DFT results

We ran PBEsol+DMFT on a (110)-oriented film of Fe2Ge (roughly 11 Å in thickness, outermost Fe sites occupied by Co) and found that its largest lasting moment of a d shell in the paramagnet is 1.591 μB and its largest instantaneous moment of a d shell is 2.211 μB.
We ran r2SCAN+SOC on a neutral nitrogen vacancy (site 1 of 3) in Hf5N5Zr (C2/m, No. 12) (33-atom supercell) and found that its density of states within about 0.4 eV of the Fermi level is 0.366 states/eV per atom.
When a neutral P vacancy (site 1 of 3) in Y2RuNi3P4 (P-4m2) (30-atom cell) is calculated with HSE, the density of states within about 0.4 eV of the Fermi level is 0.344 states/eV per atom.
When an isolated sheet of S4ScTa (P2/m, No. 10) (2 monolayers) is calculated with r2SCAN-L, the theoretical smallest direct gap is 0.351 eV.